Sc3Au2Ga4 (space group C2/m) by HSE06 → DOS near EF (about ±0.2 eV) 0.346 states/eV per atom
Cu2InSeS2 (space group Cc) by PBEsol → softest optical mode frequency at q = 0 (negative if unstable) 53.71 1/cm
La2AgCu3As4 (space group P-4m2), neutral interstitial O atom (O_i), pure-element reservoirs, 30-atom supercell by HSE06 (remark: doubtful: it includes the strain energy of another functional's geometry) → defect formation enthalpy ΔHf -1.6 eV
Hf3Zr4CN6 (space group P1), B atom occupying a N lattice site (BN) (site 1 of 6), 1-in-12 replacement by r2SCAN (remark: doubtful) → substitution energy 1.9 eV